First-principles data

tetragonal Ga3 Ir4 La2 Mg1 [P-4m2, No. 115] by r2SCAN => formation energy -0.8 eV/atom
K2MgInCl6 [R-3m] by r2SCAN+rVV10 => mean Bader basin volume (K) 23.3 Å³, mean Bader basin volume (Mg) 5.5 Å³, mean Bader basin volume (In) 22.3 Å³, mean Bader basin volume (Cl) 33.3 Å³
orthorhombic Ir1 O4 Sn1 [Cmmm, No. 65] by r2SCAN => bulk over shear modulus 2.61, longitudinal sound speed 6.29 km/s, transverse sound speed 3.17 km/s, mean sound speed 3.55 km/s, Debye temperature 469 K, minimum lattice thermal conductivity 1.4 W/(m K)
tetragonal Al2 Mn1 Pd1 Pt2 Ti2 [P-4m2, No. 115] by r2SCAN => states at Fermi level with spin-orbit coupling 0.52 per eV per atom
orthorhombic Ca3 Pt2 Sn7 [Cmmm, No. 65] by r2SCAN => states at the Fermi level 0.43 per eV per atom
monoclinic C8H18Si2 [P21/c, No. 14] by r2SCAN+rVV10 => formation energy -0.1 eV/atom
Mg2FeRh5B2 [P4/mbm] by r2SCAN (remark: metallic, and in good metals electrons carry most of the heat) => bulk over shear modulus 2.00, longitudinal sound speed 6.29 km/s, transverse sound speed 3.44 km/s, mean sound speed 3.84 km/s, Debye temperature 490 K, minimum lattice thermal conductivity 1.4 W/(m K)
trigonal Cu2 F9 K1 Rb3 [P-3m1, No. 164] by r2SCAN => electrons per atom (filled shells, F 2p) 5.7, band centre from the valence band top (filled shells, F 2p) -3.27 eV
orthorhombic In4 Mg2 Sc1 [Cmmm, No. 65] by r2SCAN => unscreened plasma energy of free electrons 4.83 eV, least unscreened plasma energy over polarisations 4.22 eV, lowest plasmon 11.74 eV, plasmonic quality −ε1/ε2 at 633 nm 0.46, sunlight absorbed by an opaque piece 31 %, daylight through a 10 nm film 20 %
tetragonal Mg1 Pd7 Si2 [I4/mmm, No. 139] by r2SCAN => volume 15 Å³/atom
orthorhombic Cd1 Cs1 H1 [Cmcm, No. 63] by r2SCAN+rVV10 => volume 29 Å³/atom
orthorhombic Cr1 V11 [Cmmm, No. 65] by r2SCAN => states at the Fermi level per eV per atom of its element (V 3d) 1.18, states at the Fermi level per eV per atom of its element (Cr 3d) 0.84
tetragonal Lu1 Zn12 [I4/mmm, No. 139] by r2SCAN => interband ε2 (0.5 eV) 63, interband ε2 (0.75 eV) 56, interband ε2 (1 eV) 52, interband ε2 (1.25 eV) 34, interband ε2 (1.5 eV) 31, interband ε2 (2 eV) 35
orthorhombic Al9 Nb2 Y3 [Immm, No. 71] by r2SCAN => nearest neighbours (Al–Al) 2.58 Å, nearest neighbours (Nb–Al) 2.73 Å, nearest neighbours (Y–Al) 3.13 Å
monoclinic Ge1 Mn1 [C2/m, No. 12] by r2SCAN => volume 16 Å³/atom
trigonal Br6 Cl2 Fe2 Pd1 [P-3, No. 147] by r2SCAN+U+rVV10 => electrons per atom (filled shells, Cl 3p) 5.5, band centre from the valence band top (filled shells, Cl 3p) -1.96 eV
tetragonal La2 Mg1 O1 Zr1 [P4/mmm, No. 123] by r2SCAN => formation energy -1.2 eV/atom
monoclinic Br6 Np1 Rb2 Tl1 [P21/c, No. 14] by r2SCAN+rVV10 => effective density of valence states at 300 K 5.1e+20 per cm³, distance to the next valence band of its spin 0.00 eV, distance to the valence top of the other spin 1.58 eV
Tl3Pu2ZrTe6 [C2/m] by r2SCAN+rVV10 => mean Bader charge (Tl) 0.49 e, mean Bader charge (Pu) 1.50 e, mean Bader charge (Zr) 1.74 e, mean Bader charge (Te) -1.03 e
K2PdTe3O12 [R-3m] by r2SCAN => electrons per atom (filled shells, Te 5p) 1.3, band centre from the valence band top (filled shells, Te 5p) -6.21 eV, electrons per atom (filled shells, O 2p) 5.0, band centre from the valence band top (filled shells, O 2p) -2.94 eV
tetragonal Ag1 Ca1 Cu1 Ge2 [I-4m2, No. 119] by r2SCAN => plasma frequency 5.59 eV, rms Fermi velocity 8.71 ×10⁵ m/s, resistivity times mean free path 14.2 ×10⁻¹⁶ Ω m², lowest plasma frequency 5.17 eV, highest plasma frequency 6.35 eV, resistivity times mean free path along best axis 11.0 ×10⁻¹⁶ Ω m²
hexagonal Au2 Ga2 Hf1 Sc1 [P-6m2, No. 187] by r2SCAN => mean interband ε2 from 800 to 2500 nm 24
monoclinic Ca4 Cu1 [C2/m, No. 12] by r2SCAN => plasma frequency 3.10 eV, rms Fermi velocity 4.00 ×10⁵ m/s, resistivity times mean free path 21.9 ×10⁻¹⁶ Ω m², lowest plasma frequency 2.92 eV, highest plasma frequency 3.31 eV, resistivity times mean free path along best axis 19.8 ×10⁻¹⁶ Ω m²
tetragonal Bi2 Cu2 O2 S1 Te1 [P4mm, No. 99] by GW (G₀W₀@HSE06) => quasiparticle weight at valence top 0.78, quasiparticle weight at conduction bottom 0.80
tetragonal Ag3 Au4 Ga1 [I4/mmm, No. 139] by r2SCAN (remark: metallic, and in good metals electrons carry most of the heat) => bulk over shear modulus 5.28, longitudinal sound speed 3.29 km/s, transverse sound speed 1.28 km/s, mean sound speed 1.45 km/s, Debye temperature 167 K, minimum lattice thermal conductivity 0.49 W/(m K)
orthorhombic Al1 Pd3 Y4 [Pmm2, No. 25] by r2SCAN => resistivity times mean free path along worst axis 52.6 ×10⁻¹⁶ Ω m²
monoclinic Li2 S4 Sc1 Y1 [P2/m, No. 10] by r2SCAN => mean Bader basin volume (Li) 3.8 Å³, mean Bader basin volume (Y) 13.8 Å³, mean Bader basin volume (Sc) 10.2 Å³, mean Bader basin volume (S) 30.5 Å³
Ra2GeF8 [C2/m] by r2SCAN => mean electron effective mass 0.51 m_e
tetragonal O25 P1 V9 [I-4, No. 82] by r2SCAN => mean Bader basin volume (V) 6.5 Å³, mean Bader basin volume (P) 2.7 Å³, mean Bader basin volume (O) 13.2 Å³
orthorhombic Al16 La2 Pd9 [Immm, No. 71] by r2SCAN => interband ε2 (3 eV) 13, interband ε2 (5 eV) 6.5
hexagonal Ac1 Cs1 O2 [P63/mmc, No. 194] by r2SCAN => mean Bader basin volume (Cs) 33.3 Å³, mean Bader basin volume (Ac) 22.9 Å³, mean Bader basin volume (O) 17.5 Å³
CsTeSe3 [P21/c] by r2SCAN+rVV10 => energy above hull 0.0 meV/atom, cohesive energy 2.85 eV/atom, density 4.92 g/cm³, formation energy with spin-orbit coupling -0.569 eV/atom